Calculated properties

HSE06@PBE predicts that the (010) surface plane of GaAlAs2 in No. 8 (slab thickness = 6.0 Å) has a calculated minimum direct band gap of 1.567 eV.